Calculated properties

- LaPo (space group Fm-3m): HSE06 bulk modulus 53 GPa
- MgBi4O8 (space group P1), Sn substituting for Bi (site 3 of 4), 1 in 8: r2SCAN+D3(BJ)-ATM substitution energy -1.85 eV
- Ca₅Se₄Te (space group No. 87), neutral missing Ca atom (next to 4 Se and 2 Te), 30-atom supercell: HSE06 calculated widest gap near the Fermi level 2.882 eV, calculated gap between filled and empty levels 0.000 eV
- Pt₄Ta (space group No. 87): EAM (force field) volume 15.7 Å³ per atom
- VTiO₄ (010) (space group No. 44), 9.4 Å thick: HSEsol calculated band gap 1.31 eV
- Li₂KAsBr₆ (101̄0) (space group No. 148), 7.7 Å thick: HSE06 ionization energy 7.04 eV
- SnGaMn (001) (space group No. 139), 12.2 Å thick: v2-sregTM work function 4.78 eV
- TlGeSbBr₆ (space group No. 149), neutral O interstitial defect, 27-atom supercell: r2SCAN calculated widest gap near the Fermi level 2.088 eV, calculated gap between filled and empty levels 0.136 eV
- YPt2Si (space group Pnma), (100) surface, 3.6 Å film: r2SCAN+SOC (remark: doubtful) density of states within about 0.2 eV of the Fermi level 0.599 states/eV per atom
- Pt₄Ni₂Fe₃ (space group No. 44): EAM (force field) volume 12.5 Å³ per atom
- NiPt₃La₂Si₄ (space group No. 21), Ge dopant on a Si site (site 2 of 3), substitution level 1/12: PET-OMAD-S (machine-learned potential) substitution energy 0.45 eV
- Ru₃CoNi₂Si₄ (space group No. 10): MACE-MPA-0 (machine-learned potential) formation energy -0.34 eV per atom
- Sr4Al2InPbBi8 (space group Pmm2): PBEsol formation energy -0.41 eV per atom
- RhSc₄Mg₃ (110) (space group No. 123), 9.2 Å thick: r2SCAN (remark: doubtful) density of states within about 0.2 eV of the Fermi level 0.908 states/eV per atom, spin polarisation near the Fermi level 23.51 %, largest spin moment on one atom 0.499 μB
- Mg8YAg4 (space group C2/m), neutral Mg vacancy (14-fold site), 26-atom cell, from the pure elements: PBEsol formation energy 1.26 eV
- Ni₉GdMg₂ (space group No. 166), neutral missing Mg atom, 36-atom supercell: r2SCAN density of states within about 0.4 eV of the Fermi level 0.914 states/eV per atom, spin polarisation near the Fermi level -42.09 %, net spin moment of the cell 30.73 μB, largest spin moment on one atom 6.752 μB
- Co2Ag2Cu3 (space group C2/m): MACE-MPA-0 (machine-learned potential) volume 13.6 Å³ per atom
- ZnN6 (space group C2): r2SCAN lattice constant a 10.98 Å, lattice constant b 5.632 Å, lattice constant c 7.183 Å
- Au4In (space group C2/m), neutral In-on-Au antisite, 30-atom cell: PBEsol density of states within about 0.4 eV of the Fermi level 0.263 states/eV per atom
- HMnOCl (space group Cmc21), Fe substituting for Mn, 1 in 8: r2SCAN lattice constant a 3.480 Å, lattice constant b 6.010 Å, lattice constant c 10.30 Å, mean distance from the doped site to its 3 nearest neighbours 2.134 Å, change in volume per atom -0.589 %
- InAg₈Au₂ (space group No. 12): PBEsol lowest optical phonon at the zone centre (negative if imaginary) 66.11 cm⁻¹
- NaBeP (space group P4/nmm), (100) surface, 7.5 Å film: WC (remark: doubtful: it includes the strain energy of another functional's geometry) surface energy 0.63 J/m²
- Rh₂YB₂C (100) (space group No. 139), 9.4 Å thick: HISS+SOC density of states within about 0.2 eV of the Fermi level 0.173 states/eV per atom
- Ag₁₀TiHf (space group No. 139): PBEsol longitudinal speed of sound in a polycrystal 3.959 km/s, transverse speed of sound in a polycrystal 1.813 km/s, elastic Debye temperature 236.9 K
- InCuSc (101̄0) (space group No. 189), 19.0 Å thick: LDA (remark: doubtful) density of states within about 0.2 eV of the Fermi level 0.568 states/eV per atom
- Zr₇C₃N₄ (space group No. 12): HISS density of states within about 0.4 eV of the Fermi level 0.204 states/eV per atom
- Al₃Zn₄AuLa₂ (space group No. 115): r2SCAN+SOC density of states within about 0.4 eV of the Fermi level 0.436 states/eV per atom
- CuAsO₄ (110) (space group No. 109), 6.7 Å thick: r2SCAN mean distance to the nearest neighbour 1.800 Å, distance between the film's outermost nuclei 6.330 Å, shortest distance between two atoms 1.724 Å
- CuZr₄Sc (110) (space group No. 123), 8.9 Å thick: rMS-RPBEl density of states within about 0.2 eV of the Fermi level 1.368 states/eV per atom
- chalcopyrite AgGaS2 (space group I-42d): optPBE-vdW (remark: doubtful: it includes the strain energy of another functional's geometry) formation energy -0.60 eV per atom; vs measured: formation enthalpy -302.8 kJ/mol, or -0.7846 eV/atom (298 K, EMF)
- HfZr5In4 (space group P4/mmm), (110) surface, 4.4 Å film: PBEsol surface energy 1.51 J/m²
- InCuTe₂ (100) (space group No. 31), 11.0 Å thick: PBEsol surface energy 0.33 J/m²